crystal & space group & system & method & result \\
\hline
CsLiTe & Pmma & - & r2SCAN+rVV10 & density 3.67 g/cm³; cohesive energy 2.70 eV/atom \\
NbCr2Al & P42/mmc & wavelength: 633, thickness: 10 & GGA-PBEsol & chroma C* 3; share of sunlight that a flat surface absorbs 34 %; transmittance of daylight through a film 10 nm thick 11 %; width of the hyperbolic range of photon energy 0.00 eV; contrast of the reflectance between polarisations at 633 nm 5 points; mean absorption of a small sphere in water from 400 to 700 nm 10.3 μm² per μm³ \\